Computed values

According to DFT (r2SCAN), the (0001) surface of La3Ni26 (P-3m1) has a surface energy of 1.96 J/m2. At the DFT (r2SCAN) level, EuTiCr3As5 (Cm) shows a density of 6.41 g/cm³, an energy above competing phases of 130 meV/atom, a cohesive energy of 3.77 eV/atom and a states at Fermi level of 0.37 per eV per atom. According to DFT (r2SCAN), hafnium tungsten oxide (HfWO4) (P-1, no. 2) has a volume of 11.6 Å³/atom. According to HSE06+D3, Sn2MoO4 (P21/c) has a net magnetic moment of 0.00 μB/atom. At the DFT (r2SCAN) level, calcium manganese germanide (CaMn3Ge) (P6/mmm, no. 191) shows a volume of 20.8 Å³/atom. At the DFT (r2SCAN) level, intermetallic Mn5Pd4Ga3 (P4/mmm, no. 123) shows a net magnetic moment of 0.17 μB/atom. According to r²SCAN+rVV10, As2MgSe6Zr (P-1, no. 2) has a formation energy of -0.80 eV/atom. According to r²SCAN+rVV10, the (10-3) Bi3SbTe6 surface (P21/m, no. 11) has a surface energy of 0.24 J/m2. According to hybrid DFT (HSE06), lanthanum vanadium oxide (LaV3O6) (P21/c, no. 14) has a volume of 11.5 Å³/atom. At the derived from VASP (r²SCAN) and from the RPA on formation and cohesion (on r²SCAN's orbitals) level, N3O6Rh (R3, no. 146) shows a disagreement between the RPA's formation energy and the functional's of 0.15 eV per atom. According to DFT-PBEsol, B2BeO4 (R-3, no. 148) has a density of 3.16 g/cm³ and an energy above competing phases of -44 meV/atom. According to hybrid DFT (HSE06), Cr4SeS5 (C2) has a volume of 17.5 Å³/atom.